First-principles data

formula  symmetry  case  theory  enthalpy relative to the R-3c phase [meV/atom]
carbon diselenide (CSe2)  Cmce, #64  at 1 GPa  r2SCAN+D3(BJ)  -13.59